Relaxed structures from a DFT study of Au on Ga's site at the As core of the 30° Shockley partial in GaAs (F-43m)

They can include metastable forms and reference structures, such as a clean host or a free molecule. Learned potentials proposed many of the starting structures, and made any amorphous part.

The defect in the dipole's cell (As288AuGa287, charge -1, net moment 1 μB), relaxed in r2SCAN:
576
Lattice="21.4436 -19.6645 0.9696 20.3312 19.6645 -0.8532 0 0 16.0337" pbc="T T T"
As 12.492 9.404 -0.373
Ga 28.721 10.225 -0.278
As 17.179 6.114 -0.198
As 24.147 6.121 -0.154
Ga 19.5 6.929 -0.159
Ga 26.453 6.936 -0.204
As 19.483 9.386 -0.167
As 26.424 9.387 -0.204
Ga 14.826 10.212 -0.241
Ga 21.8 10.203 -0.157
As 14.856 12.674 -0.209
Ga 24.212 3.669 -0.102
As 21.805 12.658 -0.118
Ga 17.187 13.486 -0.132
Ga 24.115 13.478 -0.141
As 24.14 15.932 -0.061
Ga 15.145 0.372 0.026
As 17.253 15.942 -0.043
Ga 19.585 16.777 -0.013
Ga 26.861 -2.856 0.232
As 12.939 -0.577 0.157
Ga 13.018 -2.978 0.346
As 31.644 -3.583 0.391
Ga 10.725 -6.298 0.487
Ga 31.624 -6.065 0.489
As 10.759 -3.898 0.511
As 8.39 -7.01 0.61
Ga 6.104 -2.895 0.74
Ga 34.001 -2.806 0.861
As 6.118 -0.425 0.905
Ga 3.889 0.443 0.99
As 41.225 -0.424 1.106
Ga 38.936 0.41 1.164
As 4.214 2.887 1.207
As 34.164 -0.364 1.281
Ga 6.58 3.687 1.262
As 6.635 6.146 1.364
Ga 34.488 3.749 1.508
As 34.526 6.19 1.54
Ga 8.984 6.928 1.536
As 11.412 2.773 1.629
Ga 11.328 10.252 1.605
As 32.189 2.997 1.676
As 13.678 6.114 1.699
Ga 29.906 6.996 1.676
As 29.89 9.434 1.702
Ga 13.72 3.648 1.761
Ga 27.676 3.679 1.849
As 27.619 6.135 1.792
Ga 16.004 6.932 1.791
As 15.996 9.393 1.776
As 22.957 9.385 1.844
Ga 18.321 10.207 1.834
Ga 25.267 10.199 1.809
As 25.261 12.649 1.845
As 9.554 -0.639 1.871
As 18.414 2.848 1.888
As 25.379 2.856 1.905
Ga 20.728 3.663 1.907
As 20.671 6.117 1.854
Ga 22.984 6.932 1.85
As 18.339 12.665 1.875
Ga 20.659 13.484 1.897
As 23.22 -0.42 2.041
As 30.044 -0.406 1.952
Ga 25.519 0.404 2.004
As 20.71 15.941 1.984
Ga 23.026 16.774 1.97
As 16.264 -0.426 2.091
Ga 11.766 0.354 2.063
Ga 18.56 0.399 2.057
As 18.729 -16.79 2.211
Ga 21.041 -15.959 2.178
As 21.046 -3.687 2.186
Ga 16.412 -2.875 2.221
Ga 23.356 -2.871 2.186
As 21.108 -13.504 2.252
Ga 16.499 -12.671 2.315
Ga 23.429 -12.685 2.259
As 16.504 -10.223 2.34
As 23.451 -10.228 2.287
Ga 18.812 -9.408 2.292
Ga 25.776 -9.414 2.327
As 18.792 -6.956 2.275
As 25.769 -6.956 2.301
Ga 21.103 -6.139 2.255
As 28.053 -3.676 2.279
Ga 30.374 -2.818 2.317
Ga 14.169 -6.191 2.377
Ga 28.094 -6.132 2.371
As 14.141 -3.754 2.352
Ga 32.171 0.657 2.377
As 30.448 -10.257 2.473
Ga 11.876 -9.442 2.477
As 11.863 -7.004 2.51
As 32.794 -6.934 2.529
Ga 9.561 -3.026 2.454
Ga 7.232 -6.204 2.63
As 7.249 -3.764 2.691
Ga 35.136 -6.151 2.753
As 35.192 -3.692 2.843
Ga 7.478 0.408 2.794
Ga 37.548 -2.891 2.94
As 2.82 -0.425 2.997
Ga 0.541 0.419 3.049
As 37.79 -0.437 3.151
Ga 35.508 0.367 3.247
As 7.787 2.829 3.258
As 35.615 2.857 3.463
Ga 10.175 3.567 3.564
As 10.161 6.061 3.572
Ga 33.379 6.989 3.567
As 12.492 9.4 3.637
Ga 31.082 3.848 3.691
As 31.049 6.262 3.684
Ga 12.489 6.921 3.678
Ga 28.736 10.224 3.728
As 14.917 2.842 3.818
As 28.839 2.863 3.841
As 17.183 6.118 3.813
Ga 26.461 6.948 3.801
As 19.487 9.389 3.841
As 26.431 9.398 3.803
Ga 14.824 10.215 3.768
As 14.846 12.68 3.802
As 21.91 2.852 3.922
Ga 17.241 3.661 3.877
Ga 24.213 3.67 3.903
As 24.155 6.124 3.852
Ga 19.504 6.933 3.851
Ga 21.804 10.207 3.852
As 21.816 12.664 3.889
Ga 17.179 13.485 3.882
Ga 24.131 13.486 3.866
As 24.182 15.945 3.943
Ga 22.059 0.401 4.033
Ga 28.914 0.383 3.976
As 17.234 15.942 3.977
Ga 19.563 16.773 4.002
As 19.767 -0.421 4.051
As 26.63 -0.419 4.05
Ga 15.055 0.396 4.072
As 22.181 -16.783 4.177
Ga 17.577 -15.966 4.234
Ga 24.511 -15.952 4.186
As 17.587 -3.696 4.22
As 24.533 -3.691 4.214
Ga 19.884 -2.872 4.183
Ga 26.849 -2.863 4.247
As 12.737 -0.449 4.199
As 17.64 -13.508 4.302
As 24.584 -13.497 4.268
Ga 19.95 -12.686 4.265
Ga 26.918 -12.684 4.326
As 19.967 -10.23 4.293
As 26.951 -10.221 4.346
Ga 22.283 -9.412 4.287
As 22.268 -6.958 4.268
Ga 17.636 -6.147 4.283
Ga 24.588 -6.144 4.289
Ga 12.948 -2.894 4.318
As 13.051 -10.243 4.448
Ga 15.356 -9.427 4.364
Ga 29.286 -9.405 4.449
As 15.34 -6.986 4.362
As 29.299 -6.93 4.401
As 31.661 -3.581 4.396
Ga 10.679 -6.15 4.509
Ga 31.63 -6.065 4.494
As 10.646 -3.678 4.537
As 8.387 -6.995 4.618
Ga 6.172 -2.904 4.741
Ga 34.041 -2.844 4.853
As 6.399 -0.439 4.854
Ga 32.256 0.651 4.861
Ga 4.082 0.417 4.958
As 41.148 -0.427 5.142
Ga 38.863 0.413 5.21
As 4.246 2.875 5.204
As 34.379 -0.431 5.277
Ga 6.598 3.678 5.258
As 6.645 6.141 5.36
Ga 34.509 3.753 5.489
Ga 8.99 6.925 5.538
As 32.226 2.976 5.64
As 34.534 6.193 5.551
Ga 11.328 10.255 5.613
As 11.38 2.779 5.685
As 13.673 6.108 5.717
Ga 29.902 7.007 5.715
As 29.891 9.443 5.723
Ga 13.719 3.64 5.791
Ga 27.668 3.685 5.827
As 27.616 6.141 5.8
Ga 16.004 6.93 5.802
As 15.996 9.391 5.783
Ga 18.323 10.205 5.842
Ga 25.27 10.199 5.819
As 30.243 -0.348 5.946
As 18.436 2.854 5.9
As 25.372 2.857 5.914
Ga 20.745 3.668 5.917
As 20.679 6.122 5.862
Ga 22.991 6.934 5.856
As 22.96 9.387 5.852
As 25.261 12.649 5.859
As 18.343 12.662 5.879
Ga 20.664 13.485 5.901
As 16.311 -0.426 6.044
Ga 18.598 0.405 6.029
Ga 25.486 0.404 6.04
As 20.72 15.941 5.982
Ga 23.037 16.781 5.965
As 23.199 -0.423 6.063
As 18.713 -16.788 6.225
Ga 21.029 -15.957 6.19
As 21.047 -3.69 6.201
Ga 16.417 -2.877 6.21
Ga 23.355 -2.872 6.199
As 21.101 -13.501 6.263
Ga 16.507 -12.673 6.325
Ga 23.421 -12.676 6.27
As 23.451 -10.22 6.295
Ga 18.816 -9.409 6.305
Ga 25.777 -9.404 6.337
As 18.794 -6.958 6.29
As 25.777 -6.945 6.309
Ga 21.104 -6.142 6.268
As 14.127 -3.716 6.302
As 28.075 -3.654 6.282
Ga 30.402 -2.781 6.315
Ga 11.635 0.379 6.264
As 16.51 -10.228 6.359
Ga 14.168 -6.166 6.359
Ga 28.104 -6.114 6.375
As 30.45 -10.259 6.476
Ga 11.88 -9.445 6.454
As 11.871 -7.007 6.458
As 32.79 -6.932 6.539
Ga 7.233 -6.21 6.648
As 7.232 -3.771 6.735
Ga 9.533 -3.005 6.655
Ga 35.13 -6.148 6.773
As 35.176 -3.689 6.878
As 2.868 -0.417 6.934
Ga 37.527 -2.879 6.961
Ga 0.581 0.42 7.004
Ga 7.356 0.435 6.972
As 37.704 -0.419 7.209
As 9.527 -0.608 7.275
Ga 35.41 0.444 7.338
As 7.758 2.858 7.285
As 35.598 2.901 7.484
Ga 10.158 3.602 7.611
As 10.152 6.086 7.585
Ga 33.372 6.997 7.575
As 12.494 9.409 7.644
Ga 31.084 3.731 7.677
As 31.069 6.184 7.683
Ga 12.487 6.933 7.692
Ga 28.726 10.23 7.739
As 14.947 2.851 7.83
As 28.811 2.888 7.839
As 17.194 6.131 7.823
Ga 26.457 6.94 7.813
As 26.428 9.392 7.813
Ga 14.829 10.215 7.776
As 14.857 12.676 7.807
Ga 28.999 0.443 7.911
As 21.913 2.852 7.936
Ga 17.259 3.678 7.884
Ga 24.216 3.672 7.914
As 24.151 6.125 7.863
Ga 19.513 6.94 7.859
As 19.49 9.395 7.85
Ga 21.806 10.208 7.861
As 21.81 12.663 7.899
Ga 17.189 13.487 7.885
Ga 24.12 13.481 7.877
As 26.7 -0.406 8.029
Ga 15.223 0.411 8.05
Ga 22.037 0.4 8.05
As 17.254 15.943 7.974
As 24.145 15.935 7.955
Ga 19.586 16.777 8.005
As 12.978 -0.452 8.147
As 19.744 -0.417 8.063
As 22.19 -16.784 8.174
Ga 24.519 -15.954 8.182
As 17.571 -3.691 8.226
As 24.544 -3.682 8.222
Ga 19.873 -2.869 8.19
Ga 26.862 -2.854 8.248
Ga 17.578 -15.962 8.252
As 17.641 -13.506 8.316
As 24.587 -13.498 8.266
Ga 19.951 -12.684 8.278
Ga 26.921 -12.691 8.327
As 19.972 -10.228 8.304
As 26.951 -10.225 8.349
Ga 22.288 -9.409 8.299
As 22.276 -6.954 8.278
Ga 17.625 -6.143 8.291
Ga 24.595 -6.137 8.298
Ga 13 -2.912 8.32
Ga 15.341 -9.414 8.368
Ga 29.282 -9.399 8.449
As 15.319 -6.964 8.362
As 29.293 -6.927 8.406
As 31.644 -3.581 8.407
As 13.03 -10.218 8.461
Ga 10.737 -6.294 8.507
Ga 31.624 -6.063 8.503
As 10.766 -3.886 8.526
As 8.398 -7.001 8.627
Ga 6.111 -2.895 8.758
Ga 34.001 -2.806 8.877
As 6.153 -0.422 8.906
Ga 3.913 0.444 8.998
As 41.225 -0.424 9.127
Ga 38.936 0.41 9.184
As 4.218 2.889 9.219
As 34.162 -0.364 9.299
Ga 6.58 3.691 9.281
As 6.635 6.152 9.375
Ga 34.488 3.749 9.526
Ga 8.976 6.958 9.543
As 34.527 6.19 9.559
Ga 11.329 10.261 9.621
As 11.419 2.821 9.675
As 32.188 2.997 9.694
As 13.688 6.133 9.721
Ga 29.908 7.003 9.694
As 29.894 9.442 9.721
As 9.611 -0.603 9.805
Ga 13.74 3.672 9.795
As 27.622 6.139 9.809
Ga 16.014 6.945 9.811
As 16.001 9.403 9.794
Ga 25.274 10.208 9.827
As 18.434 2.858 9.915
As 25.38 2.858 9.924
Ga 20.743 3.673 9.928
Ga 27.677 3.682 9.866
As 20.68 6.126 9.873
Ga 22.992 6.939 9.868
As 22.964 9.393 9.861
Ga 18.326 10.214 9.852
As 18.343 12.671 9.892
As 25.27 12.659 9.862
Ga 20.663 13.489 9.915
As 30.043 -0.405 9.969
Ga 25.52 0.405 10.022
As 20.716 15.944 10.001
Ga 23.034 16.778 9.989
As 16.322 -0.419 10.09
As 23.221 -0.418 10.059
Ga 11.812 0.411 10.1
Ga 18.602 0.409 10.063
As 18.73 -16.791 10.229
Ga 21.041 -15.959 10.195
As 21.047 -3.686 10.204
Ga 16.417 -2.87 10.228
Ga 23.357 -2.869 10.204
As 21.108 -13.504 10.27
Ga 16.5 -12.671 10.333
Ga 23.429 -12.684 10.277
As 23.452 -10.227 10.305
Ga 18.814 -9.407 10.31
Ga 25.777 -9.412 10.344
As 18.794 -6.955 10.293
As 25.769 -6.954 10.318
Ga 21.104 -6.138 10.272
As 14.126 -3.701 10.339
As 28.053 -3.675 10.296
Ga 30.374 -2.818 10.334
As 16.506 -10.223 10.358
Ga 14.162 -6.152 10.377
Ga 28.094 -6.131 10.387
Ga 32.17 0.657 10.394
As 30.445 -10.236 10.479
Ga 11.878 -9.426 10.498
As 11.864 -6.983 10.536
As 32.794 -6.928 10.544
Ga 9.574 -2.987 10.463
Ga 7.243 -6.189 10.648
As 7.265 -3.746 10.707
Ga 35.137 -6.148 10.77
Ga 7.518 0.426 10.79
As 35.192 -3.69 10.859
Ga 37.548 -2.89 10.957
As 2.841 -0.422 11.008
Ga 0.556 0.42 11.062
As 37.789 -0.436 11.169
Ga 35.507 0.367 11.264
As 7.795 2.849 11.265
As 35.616 2.856 11.48
Ga 10.165 3.648 11.594
As 10.151 6.121 11.567
Ga 33.379 6.993 11.583
Ga 31.082 3.85 11.708
As 31.05 6.264 11.701
Ga 12.489 6.94 11.698
As 12.495 9.415 11.653
Ga 28.742 10.239 11.746
As 14.929 2.856 11.839
As 17.19 6.13 11.832
Ga 26.465 6.954 11.819
As 26.437 9.407 11.82
Ga 14.827 10.223 11.786
As 14.849 12.686 11.819
As 21.914 2.855 11.944
As 28.84 2.864 11.858
Ga 17.244 3.675 11.897
Ga 24.216 3.673 11.922
As 24.159 6.128 11.87
Ga 19.509 6.941 11.869
As 19.491 9.396 11.858
Ga 21.808 10.213 11.869
As 21.822 12.67 11.906
Ga 17.181 13.489 11.899
Ga 24.136 13.493 11.884
Ga 15.107 0.406 12.047
Ga 28.913 0.383 11.994
As 17.237 15.945 11.994
As 24.193 15.952 11.961
Ga 19.566 16.775 12.018
As 19.768 -0.417 12.075
As 26.628 -0.419 12.07
Ga 22.059 0.403 12.054
As 22.184 -16.783 12.192
Ga 24.514 -15.953 12.202
As 17.581 -3.691 12.234
As 24.532 -3.69 12.233
Ga 19.879 -2.868 12.198
As 12.822 -0.38 12.192
Ga 17.578 -15.965 12.251
As 17.641 -13.507 12.319
As 24.587 -13.497 12.284
Ga 19.951 -12.685 12.283
Ga 26.92 -12.683 12.343
As 19.968 -10.228 12.311
Ga 22.284 -9.411 12.305
As 22.268 -6.956 12.286
Ga 17.634 -6.141 12.297
Ga 24.588 -6.143 12.308
Ga 26.849 -2.864 12.265
Ga 12.959 -2.824 12.328
As 26.952 -10.22 12.362
Ga 15.352 -9.412 12.373
As 15.332 -6.967 12.364
As 29.299 -6.927 12.418
As 31.661 -3.579 12.413
As 13.051 -10.237 12.465
Ga 29.286 -9.4 12.466
Ga 10.68 -6.095 12.53
Ga 31.631 -6.063 12.511
As 8.396 -6.975 12.637
As 10.652 -3.61 12.565
Ga 6.185 -2.892 12.762
Ga 34.041 -2.843 12.87
As 6.436 -0.43 12.866
Ga 32.255 0.652 12.878
Ga 4.108 0.417 12.971
As 41.155 -0.425 13.153
Ga 38.868 0.414 13.224
As 4.248 2.876 13.219
As 34.378 -0.43 13.294
Ga 6.599 3.677 13.274
As 6.649 6.141 13.374
Ga 34.51 3.754 13.504
As 11.307 2.773 13.611
As 34.535 6.194 13.566
Ga 8.991 6.937 13.558
Ga 11.328 10.259 13.631
As 32.227 2.977 13.656
As 13.664 6.1 13.727
Ga 29.902 7.01 13.731
As 29.89 9.446 13.739
Ga 13.639 3.617 13.779
Ga 27.668 3.686 13.844
As 27.616 6.141 13.817
Ga 15.993 6.927 13.818
As 15.994 9.39 13.8
Ga 25.27 10.203 13.836
As 18.429 2.852 13.919
As 25.373 2.857 13.933
Ga 20.738 3.668 13.936
As 20.677 6.121 13.879
Ga 22.989 6.935 13.873
As 22.961 9.388 13.869
Ga 18.321 10.204 13.859
As 18.344 12.662 13.896
As 25.264 12.653 13.876
Ga 20.664 13.486 13.918
As 30.242 -0.349 13.963
As 20.722 15.943 13.998
Ga 23.039 16.782 13.981
As 16.298 -0.424 14.063
As 23.194 -0.422 14.087
Ga 18.584 0.402 14.054
Ga 25.482 0.403 14.06
As 18.716 -16.788 14.241
Ga 21.032 -15.957 14.207
As 21.041 -3.687 14.219
Ga 16.406 -2.873 14.226
Ga 23.351 -2.872 14.217
As 21.103 -13.501 14.279
Ga 16.505 -12.667 14.339
Ga 23.424 -12.677 14.287
As 23.453 -10.221 14.313
Ga 18.814 -9.405 14.321
As 18.79 -6.954 14.306
As 25.777 -6.946 14.327
Ga 21.1 -6.139 14.284
As 14.117 -3.711 14.311
As 28.076 -3.656 14.301
Ga 30.402 -2.782 14.332
Au 11.588 0.329 14.261
As 16.506 -10.22 14.369
Ga 25.78 -9.405 14.355
Ga 14.165 -6.156 14.367
Ga 28.106 -6.117 14.395
As 30.449 -10.25 14.495
Ga 11.877 -9.434 14.467
As 11.866 -6.994 14.47
As 32.791 -6.929 14.557
Ga 7.236 -6.196 14.665
Ga 9.538 -2.927 14.703
Ga 35.131 -6.146 14.79
As 7.245 -3.756 14.758
As 35.177 -3.687 14.895
As 2.875 -0.415 14.944
Ga 37.528 -2.878 14.978
Ga 0.586 0.42 15.016
Ga 7.35 0.425 15.02
As 37.707 -0.418 15.223
As 7.744 2.854 15.301
As 9.514 -0.555 15.412
Ga 35.412 0.445 15.353
As 35.599 2.902 15.5
Ga 10.152 3.582 15.566
As 10.148 6.077 15.601
Ga 33.371 6.997 15.589
Ga 31.084 3.731 15.693
As 31.069 6.183 15.698
Ga 12.479 6.926 15.7
As 14.899 2.82 15.821
Ga 29 0.443 15.928
As 28.812 2.887 15.855
Ga 17.215 3.655 15.891
As 26.7 -0.408 16.046
As 21.907 2.849 15.953
As 19.724 -0.418 16.092
Ga 22.023 0.397 16.073
As 22.192 -16.784 16.191
Ga 24.522 -15.956 16.2
As 17.562 -3.689 16.244
As 24.543 -3.684 16.238
Ga 19.864 -2.869 16.208
Ga 17.579 -15.96 16.267
As 17.64 -13.503 16.33
As 24.59 -13.499 16.283
Ga 19.951 -12.683 16.293
Ga 26.926 -12.695 16.344
As 19.971 -10.227 16.319
Ga 22.287 -9.409 16.315
As 22.274 -6.954 16.293
Ga 17.62 -6.14 16.309
Ga 24.594 -6.138 16.314
As 26.953 -10.229 16.369
Ga 15.34 -9.412 16.382
As 15.315 -6.964 16.375
As 29.295 -6.932 16.428
As 13.029 -10.219 16.471
Ga 29.285 -9.407 16.474
